Computed values

Compound  Space group  Case  Method  Distance from the K atom to its nearest neighbour, O (charge -1) [Å]  Displacement of the K atom from the lattice site (charge -1) [Å]
MgAl2O4 spinel  -  substitutional K on the Al site  r2SCAN  2.25  0.12
wurtzite BeO  P63mc  K on Be's site  DD-RSH-CAM  2.16  0.09